{"compound": "bare, unpassivated (001) surface of the monoclinic polymorph of HfO2", "system": "C atom (in C2H3O; bonded to O and C, and to O of the surface) of reacted acetic acid (split into C2H3O (on Hf and O) and OH (on Hf)), 0.95 nm⁻² coverage", "method": "r2SCAN on r2SCAN+rVV10 geometries", "remark": "the surface is metastable, as it has a lower form; other products may be lower", "C Bader charge (ground state) [e]": 1.66}